DFT results

- AlInGaPSb$_2$ [C222$_1$]: DFT-LDA formation energy referenced to the I$\bar{4}$m2 phases of In$_2$GaPSb$_2$ and Al$_2$GaPSb$_2$ -3.201 meV/atom